Computed values

We ran B2GP-PLYP-D3(BJ)//ωB97X-D3(BJ) on the Br⁻ + SiCl₂I⁺ ion-pair channel of gas-phase SiCl₂BrI under electron impact (remark: not checked against measurements) and found that its thermochemical threshold energy at 0 K is 8.08 eV.